Nb14RuPt [Cmmm, No. 65], neutral H_i, 32-atom cell; r2SCAN meta-GGA; largest shift of a host atom 0.073 Å
In3Ga5N8 [Pm, No. 6], neutral N_i, 32-atom cell; HSE06 hybrid DFT; largest shift of a host atom 0.735 Å
Rb2CdCl2Br2 [I4/mmm, No. 139], neutral Cu_i, 35-atom cell; r2SCAN meta-GGA; largest shift of a host atom 0.530 Å
Co3Se4O10Cl2 [C2/m, No. 12], neutral H_i, 38-atom cell; r2SCAN meta-GGA; largest shift of a host atom 0.497 Å
Ba2Ag4BiAs3 [P-4m2, No. 115], neutral Ag_i, 30-atom cell; r2SCAN meta-GGA; largest shift of a host atom 1.280 Å
Ba4PbSn3O12 [Im-3m], neutral Li interstitial, 40-atom cell; r2SCAN meta-GGA; largest shift of a host atom 0.316 Å
CaAu2 [Imma, No. 74], neutral Au_i, 24-atom cell; GGA-PBEsol; largest shift of a host atom 0.716 Å
La8GeTe4S3 [R-3m], neutral Te interstitial, 32-atom cell; r2SCAN meta-GGA; largest shift of a host atom 2.632 Å